[N12] Zr6GaBi2 intermetallic (space group P-62m), neutral bismuth-site vacancy (V_Bi), supercell size: 27 atoms, reference: pure elements (remark: doubtful: it includes the strain energy of another functional's geometry): formation enthalpy = 4.0 eV
[M05-2X] PbBiO2F (space group P21/m): theoretical widest DOS gap near the Fermi level E_F = 5.896 eV, theoretical HOMO-LUMO gap = 5.896 eV
[r²SCAN] In3PAs2 (space group P-3m1), (10-10) surface, 10.2 Å film: surface formation energy = 0.7 J/m^2
[r²SCAN] MnBiNbO5 (space group P1), Pb substituting for Bi, 1 in 4: substitutional energy = -0.3 eV
[HSE] barium nickel oxide (Ba3NiO4) (space group R-3c), nickel-site tin (Sn_Ni), substituted fraction x = 1/4: theoretical widest DOS gap near the Fermi level E_F = 3.094 eV, theoretical HOMO-LUMO gap = 3.094 eV, total magnetization of the cell = 6 μ_B, maximum atom-resolved spin moment = 1.526 μ_B
[HSE] Ti4Nb2CN5 (space group C2/m), (100) surface, 9.1 Å film: theoretical E_g = 0.0 eV
[GGA-PBEsol] YWN3 (space group Ama2), (100) surface, 7.5 Å film: electron affinity = 2.5 eV
[r²SCAN] InAlAsSb (space group Cm), neutral As vacancy (site 3 of 4), 32-atom cell, from the pure elements: formation enthalpy = 3.3 eV
[HSE] Sc4N2Se3 (space group C2/m), (010) surface plane, d_slab = 3.7 Å: surface formation energy = 0.7 J/m^2
[PET-OMAD-S (machine-learned potential)] VMo intermetallic (space group Fd-3m): Hill shear modulus = 56.87 GPa, Young's modulus E in the Hill approximation = 156.8 GPa, elastic constant C11 = 335.4 GPa, elastic constant C12 = 155.5 GPa, elastic constant C44 = 41.47 GPa, polycrystalline Poisson's ratio ν (Hill average) = 0.379
[SevenNet-l3i5 (machine-learned potential)] CrPd3Au2 intermetallic (space group P2/m), chromium-site iron (Fe_Cr), substituted fraction x = 1/4: substitutional energy = 0.5 eV
[r²SCAN] NbRh intermetallic (space group P21/m), (010) surface plane, d_slab = 9.1 Å: surface formation energy = 2.4 J/m^2
[SevenNet-l3i5 (machine-learned potential)] PtAuGa2 (space group Pmc21): formation energy = -0.5 eV atom⁻¹
[r²SCAN] Mg8Ag6Sn intermetallic (space group R-3), (11-20) surface plane, d_slab = 8.0 Å: average nearest-neighbor distance = 2.745 Å, z_max − z_min of the slab's atomic positions = 6.244 Å, shortest interatomic distance = 2.711 Å
[HSE] iron germanide (Fe5Ge3) (space group P63/mcm), germanium-site indium (In_Ge), substituted fraction x = 1/12 (remark: doubtful): total magnetization of the cell = 56.37 μ_B
[GGA-PBEsol] Hf4Zr2CN5 (space group C2/m): softest optical mode frequency at q = 0 (negative if unstable) = 110.6 cm^-1